Calculated properties

crystal, symmetry, system, theory, remark, highest zone-center phonon frequency [cm-1]
AcBrMgSi, R3̄m, -, SevenNet-0+D3(BJ) (machine-learned potential), without LO-TO splitting, 281
AlCNSi, P3m1, +1.2% biaxial strain in the (0001) plane, PBEsol, without LO-TO splitting, 766
CsAgPo, P4/nmm, "+3% biaxial strain in the (001) plane, other dimensions held", PBEsol+D3(BJ)-ATM+SOC, without LO-TO splitting, 93
PdPtSe₄, C2/m, -1.5% biaxial strain in the (100) plane, r2SCAN+D3(BJ), without LO-TO splitting, 240
ZrPtNi4, F-43m, at 2.5 GPa, vdW-DF2, without LO-TO splitting, 336
AsCs₂F₆Rb, Fm3̄m, +1.6% uniaxial strain along [110], r²SCAN, without LO-TO splitting, 478
BrGaI₂, P1̄, at 4 GPa, HSE06+D3, without LO-TO splitting, 305
PdTe₂, Pnnm, -, PET-OMat-S (machine-learned potential), without LO-TO splitting, 156
Ba₂InO₆P, Fm3̄m, "+2.25% biaxial strain in the (001) plane, other dimensions held", PBEsol, without LO-TO splitting, 691
GaMgPd₂, P4/mmm, -, SevenNet-l3i5 (machine-learned potential), without LO-TO splitting, 257
BiF₆HgLi, P3, "+1% uniaxial strain along [0001], other dimensions held", r²SCAN, without LO-TO splitting, 413
AuCu, Pm3̄m, -, PBEsol, without LO-TO splitting, 188
Mg2Zn3SSe4, R3m, -, r²SCAN, without LO-TO splitting, 354
Sn2Ge5C, Cmm2, -0.8% biaxial strain in the (100) plane, GFN1-xTB (tight binding), without LO-TO splitting, 433
AuBiPb, F4̄3m, on the lattice of AuSnBi, MACE-MPA-0 (machine-learned potential), without LO-TO splitting, 86
OTeZr, P4/nmm, -, PET-OMAD-S (machine-learned potential), without LO-TO splitting, 531
Cd₄STe₅Zn₂, P3m1, -, PET-OMat-S+D3(BJ) (machine-learned potential), without LO-TO splitting, 276
Br₃HgLi, C2/m, +1% biaxial strain in the (001) plane, r2SCAN+D3(BJ), without LO-TO splitting, 279
Be₄CsP₃, P4/mmm, at 4 GPa, PBEsol, without LO-TO splitting, 632
BaBr₃Cs, Pnma, on the lattice of CsPbBr3, PET-OMat-S (machine-learned potential), without LO-TO splitting, 156
Al₂Fe₇, P3̄m1, -, MACE-MPA-0 (machine-learned potential), without LO-TO splitting, 341
CoPt₃, Pm3̄m, +2.4% shear strain between [110] and [001], PBEsol, without LO-TO splitting, 208
NbSi2, Cmcm, -, HSEsol, without LO-TO splitting, 454
In₃PS₃, Cm, -, PET-OMAD-S (machine-learned potential), without LO-TO splitting, 347